Computed values

## NbY6Se12 (R-3)
DFT (PBEsol) results
second-order elastic constant C33: 84.12 GPa
second-order elastic constant C44: 12.31 GPa
ν_VRH: 0.404
polycrystalline longitudinal sound velocity: 3.699 km/s
isotropic aggregate V_S: 1.485 km/s
elastic Debye temperature θ_D: 169.7 K

## AgRbS (P6_3/mmc)
PET-OMat-S+D3(BJ) (machine-learned potential) results
bulk modulus K: 34 GPa